[r²SCAN] GaLu4Zn3 (No. 123), on the lattice of Mg3Lu4Ga: average nearest-neighbor distance = 3.159 Å, average first-shell bond length around the Zn site = 3.322 Å